Calculated properties

crystal	space group	case	method	remark	D(E) averaged from about 0.4 eV below to about 0.4 eV above E_F [states/eV per atom]
fluorite-type LuH2	-	neutral Lu interstitial, 24 atoms per supercell	PBEsol	doubtful	0.309
WC-type NbN	P-6m2	-	r2SCAN	doubtful	0.097
InBP2	R3m, no. 160	-	PBE	-	0.102
TaNbN2	P-6m2, no. 187	neutral missing Nb atom, 36 atoms per supercell	PBE	-	0.208
ZrTi2N3	I4/mmm	Mo substituting for Ti, 1 in 10	PBE	-	0.408
MgCu2	Fd-3m, no. 227	neutral antisite Mg on the Cu sublattice, 24 atoms per supercell	PBEsol	-	0.382
SrCaCu2O4	I4/mmm	-	WC	-	0.200
Nb4CN3	Cm	-	PBE	-	0.355